Computed values

Task: estimate the DFT (LDA) result for substitutional O on the N site (ON) in trigonal ZrScN (P3m1, no. 156) (on 1 of 9 sublattice sites) (remark: doubtful: it includes the strain energy of another functional's geometry).
Answer: substitution energy -1.69 eV

Task: estimate the DFT (PBEsol) result for substitutional Pd on the Pt site (PdPt) in orthorhombic Ni₃PtCo₃Mn (Pmm2, no. 25) (on 1 of 4 sublattice sites).
Answer: substitution energy 0.45 eV

Q: What does PET-OMat-S (machine-learned potential) give for substitutional In on the Pb site (InPb) in triclinic SbPbF₇ (P-1, no. 2) (on 1 of 4 sublattice sites) (remark: doubtful: it includes the strain energy of another functional's geometry)?
A: The substitution energy is 1.56 eV.

Task: estimate the BEEF-vdW result for substitutional Pt on the Fe site (PtFe) in tetragonal Ga₅Fe (I4/mcm, no. 140) (on 1 of 8 sublattice sites) (remark: doubtful: it includes the strain energy of another functional's geometry).
Answer: substitution energy -1.18 eV

Task: estimate the DFT (PBEsol) result for substitutional Sb on the P site (SbP) (site 4 of 5) in trigonal GaIn₅P₅As (P3m1, no. 156) (on 1 of 20 sublattice sites).
Answer: substitution energy 0.71 eV

Task: estimate the DFT (PBEsol) result for substitutional Ge on the Sn site (GeSn) in orthorhombic SnGa₂Ti₅ (Fmmm, no. 69) (on 1 of 4 sublattice sites).
Answer: substitution energy -0.73 eV

Task: estimate the r2SCAN+SOC result for substitutional Ta on the Sc site (TaSc) in tetragonal Pt₂TiScCa (I-4m2, no. 119) (on 1 of 5 sublattice sites) (remark: doubtful: it includes the strain energy of another functional's geometry).
Answer: substitution energy 1.09 eV

Q: What does DFT (PBEsol) give for substitutional Al on the Mg site (AlMg) in tetragonal Ga₂TiMg (P4/mmm, no. 123) (on 1 of 8 sublattice sites) (remark: doubtful)?
A: The substitution energy is -0.19 eV.

Task: estimate the SevenNet-0 (machine-learned potential) result for substitutional F on the O site (FO) (next to 6 Sr) in cubic CaSr₃O₄ (Pm-3m, no. 221) (on 1 of 16 sublattice sites).
Answer: substitution energy -0.48 eV

Task: estimate the WC result for substitutional Ga on the Si site (GaSi) (6-fold site) in trigonal Ni₁₂Zr₂Si₇ (P-3, no. 147) (on 1 of 14 sublattice sites) (remark: doubtful: it includes the strain energy of another functional's geometry).
Answer: substitution energy 0.46 eV

Q: What does hybrid DFT (HSE06) give for substitutional Se on the S site (SeS) (site 4 of 4) in monoclinic In₅RbS₈ (C2/m, no. 12) (on 1 of 16 sublattice sites) (remark: doubtful: it includes the strain energy of another functional's geometry)?
A: The substitution energy is 0.11 eV.

Q: What does DFT (PBEsol) give for substitutional Te on the Sb site (TeSb) in trigonal Au₂Ca₂PSb (P3m1, no. 156) (on 1 of 9 sublattice sites) (remark: doubtful)?
A: The substitution energy is -0.16 eV.